Calculated properties

CoTiSi in P2<sub>1</sub>/m, no. 11, (010) slab, 7.3 Å thick film by vdW-DF2 → near-Fermi-level density of states (DOS, window half-width ≈ 0.2 eV) 0.878 states/eV per atom
In<sub>2</sub>Ti<sub>4</sub>Hf<sub>2</sub>C in I4/mmm, no. 139, (101) slab, 4.9 Å thick film by HSE06 → near-Fermi-level density of states (DOS, window half-width ≈ 0.2 eV) 0.753 states/eV per atom
Rh<sub>2</sub>Mo in Pnma, no. 62, (100) slab, 7.1 Å thick film by r²SCAN → near-Fermi-level density of states (DOS, window half-width ≈ 0.2 eV) 1.108 states/eV per atom
CuAg<sub>9</sub> in P4/mmm, no. 123, (110) slab, 8.1 Å thick film by MS0 → near-Fermi-level density of states (DOS, window half-width ≈ 0.2 eV) 0.287 states/eV per atom
BiSn<sub>2</sub>Ga<sub>2</sub> in P4/mbm, no. 127, (100) slab, 8.5 Å thick film by HSE06 (remark: doubtful) → near-Fermi-level density of states (DOS, window half-width ≈ 0.2 eV) 0.323 states/eV per atom
CuNi<sub>3</sub>Y<sub>2</sub> in P6<sub>3</sub>/mmc, no. 194, (10-10) slab, 4.4 Å thick film by N12 → near-Fermi-level density of states (DOS, window half-width ≈ 0.2 eV) 0.872 states/eV per atom
MnRaSbF in P4/nmm, no. 129, (100) slab, 9.0 Å thick film by PBEsol (remark: not the ground state) → near-Fermi-level density of states (DOS, window half-width ≈ 0.2 eV) 0.522 states/eV per atom, spin polarisation of the electronic states near the Fermi level -16.46 %, largest local magnetic moment (spin contribution) 3.359 μB
SnZr<sub>2</sub> in I4/mcm, no. 140, (101) slab, 8.7 Å thick film by r²SCAN → near-Fermi-level density of states (DOS, window half-width ≈ 0.2 eV) 0.774 states/eV per atom
Ta5Mo4 in I4/mmm by PBEsol → near-Fermi-level density of states (DOS, window half-width ≈ 0.2 eV) 0.696 states/eV per atom, shear modulus (VRH average) 92.15 GPa, E<sub>VRH</sub> 245.0 GPa, elastic tensor component C<sub>11</sub> 384.4 GPa, elastic tensor component C<sub>12</sub> 177.0 GPa, elastic tensor component C<sub>13</sub> 154.5 GPa
TlU<sub>2</sub>Se<sub>6</sub> in Immm, no. 71, (100) slab, 5.9 Å thick film by PBEsol → near-Fermi-level density of states (DOS, window half-width ≈ 0.2 eV) 1.288 states/eV per atom, spin polarisation of the electronic states near the Fermi level 74.57 %
La<sub>2</sub>MgCa in P4mm, no. 99 by BEEF-vdW → near-Fermi-level density of states (DOS, window half-width ≈ 0.2 eV) 1.299 states/eV per atom, mean Fermi speed 2.628 10⁵ m/s
Ba<sub>6</sub>PN<sub>2</sub> in C2/m, no. 12 by PBEsol (remark: doubtful: it relaxed to a cell whose proportions differ from the given one's by over 8%) → near-Fermi-level density of states (DOS, window half-width ≈ 0.2 eV) 0.673 states/eV per atom
Ti<sub>3</sub>Hf<sub>3</sub>Ge<sub>2</sub>Si in P-62m, no. 189, (10-10) slab, 18.1 Å thick film by HSE06 → near-Fermi-level density of states (DOS, window half-width ≈ 0.2 eV) 0.476 states/eV per atom
Rh4Al in I4/m by PBEsol → near-Fermi-level density of states (DOS, window half-width ≈ 0.2 eV) 0.982 states/eV per atom
Ta3Ge2 in P4/mbm by WC → near-Fermi-level density of states (DOS, window half-width ≈ 0.2 eV) 0.555 states/eV per atom
Ta<sub>2</sub>Se in P4/nmm, no. 129, 2D sheet, 1L by HSE06+D3(BJ) → near-Fermi-level density of states (DOS, window half-width ≈ 0.2 eV) 0.601 states/eV per atom